First-principles data

crystal  system  functional  remark  isotropic hyperfine coupling to arsenic-75 [MHz]  ⁷⁵As anisotropic hyperfine constant b (A∥ = a + 2b) [MHz]
GaAs  v_Ga-Si_Ga, charge -1, spin 1/2, about C1 symmetry, nucleus: As with 3 Ga at 2.45 Å, with the most spin  PBEsol on HSE06 geometries  the isotropic part lacks core polarization; in a test radical the isotropic part was over 25% off the all-electron value  295  94.4